Compound & Symmetry & Theory & Result & experimental value \\
\hline
ZnSe & - & r²SCAN+rVV10, Reuss's bound at 300 K & Reuss bulk modulus K$_{R}$ at 300 K (r2SCAN) 66.1 GPa & bulk modulus = 59.5 GPa (cubic, single crystal, 298 K, from single-crystal elastic constants at constant E) \\
ilmenite-type ZnGeO$_{3}$ & No. 148 & DFT (r2SCAN) & pressure derivative of the highest zone-centre vibrational frequency 4.29 cm⁻¹ per GPa; Grüneisen constant of the highest-wavenumber vibration at the Brillouin zone centre 1.16; dω/dP of the highest-frequency Raman mode 4.29 cm⁻¹ per GPa; lowest Grüneisen coefficient of Brillouin-zone-centre vibrations with frequencies exceeding 50 cm⁻¹ 0.59; bulk modulus B under hydrostatic conditions 191 GPa; highest zone-centre vibrational wavenumber excluding the longitudinal-optical (LO) shift 708 cm^-1 & - \\
CsPt$_{2}$Bi$_{2}$ & No. 139 & r²SCAN+rVV10 & formation energy from the elements -0.3 eV per atom & - \\
C$_{4}$H$_{3}$ON & No. 2 & hybrid DFT (HSE06) & theoretical minimum direct energy gap 3.12 eV & - \\